Computed values

aluminum nitride (AlN), ($\mathrm{O_{N}}$–$\mathrm{Mg_{Al}}$) defect complex, charge state 0 | r²SCAN (remark: such values missed their lab check, which had only other elements) | initial-state Al 2p core-level shift (CLS) in binding energy vs. pristine bulk, mean over 3 atoms 2.4 Å from the defect centre: 0.60 eV | initial-state Al 2p core-level shift ΔE$_{B}$ with respect to the perfect crystal for the atom at 3.3 Å from the defect centre: -0.17 eV | initial-state Al 2p core-level shift (CLS) in binding energy vs. pristine bulk, mean over 2 atoms 4.0 Å from the defect centre: -0.23 eV